Computed values

LDA run on zirconium carbosulfide MAX phase (space group P6_3/mmc), +2.4% biaxial (11-20) strain at constant perpendicular cell length finished: density of states N(E) averaged over approximately E_F ± 0.2 eV = 0.209 states/eV per atom
PW91 run on hexagonal indium bismuthide (space group P6_3/mmc) finished: density of states N(E) averaged over approximately E_F ± 0.2 eV = 0.643 states/eV per atom
LDA run on NaS (space group P63/mmc) finished: density of states N(E) averaged over approximately E_F ± 0.2 eV = 1.795 states/eV per atom, mean magnitude of the group velocity on the Fermi surface = 1.407 10⁵ m/s, relative energy vs. the P-62m polymorph = 647.1 meV per atom
PBEsol run on trigonal MoN2W (space group P3m1) finished: density of states N(E) averaged over approximately E_F ± 0.2 eV = 0.339 states/eV per atom